DFT results

At the r2SCANh level, NaBaPdH₃ in No. 194 shows a net spin moment of 0.00 μ_B/atom.
According to r2SCAN+rVV10, LiZnAs in No. 129 has a net spin moment of 0.00 μ_B/atom.